Calculated properties

Calculations on LaAg8Al7O16 (space group R-3m) with r2SCAN yield a formation energy of -2.06 eV atom⁻¹.
Calculations on the (001) Hf$_{5}$Re$_{3}$Hg$_{3}$ surface (space group P4/mmm) with r2SCAN yield an E$_{vac}$ − E$_{F}$ of 4.35 eV.
With learned potential, on a structure that it relaxed and DFT didn't, we obtain for the (100) Nd$_{3}$Ru$_{4}$Ge$_{13}$ surface (space group Pm-3n) a hydrogen adsorption energy predicted by a machine-learning interatomic potential on a structure optimised by the potential rather than by DFT of -0.47 eV, a sulfur adsorption energy predicted by a machine-learning interatomic potential on a structure optimised by the potential rather than by DFT of -1.97 eV and a MLIP-predicted adsorption energy difference (H minus S) at the MLIP-optimized geometry without DFT reoptimization of 1.50 eV.
Calculations on the (010) YPd$_{4}$AuHg surface (space group Cmmm) with r2SCAN yield a specific surface energy of 0.50 J/m2.
With r²SCAN+rVV10, we obtain for Ga$_{2}$Te$_{3}$ (space group Cc) a mass density of 5.56 g/cm³, an E$_{compound}$ − E$_{competing}$ phases of -4 meV per atom and a cohesive energy E$_{c}$ of 3.10 eV atom⁻¹. As measured, Ga2Te3 (F-43m) has a cohesive energy of 3.04 eV per atom (heats of formation). As measured, Ga2Te3 (sphalerite, F-43m) has a density of 5.75 g/cm³.
Calculations on Tl23Cu7AuTcBr48 (space group P-1) with r²SCAN+U+rVV10 yield a cell volume per atom of 30.0 Å^3/atom.
Calculations on Cd$_{2}$TaF$_{6}$ (space group P-1) with r²SCAN+rVV10 yield a cell volume per atom of 16.9 Å^3/atom.
Calculations on MgSc$_{2}$HfTe$_{6}$ (space group P-31c) with r²SCAN+rVV10 yield a bulk modulus K of 38 GPa.